DFT results

When Sc2GaN3 in I4/mmm (on the lattice of Sc2InN3) is calculated with DFT (LDA), the lowest q = 0 optical phonon frequency ν$_{opt}$ (minus sign if imaginary) is -125.8 cm-1.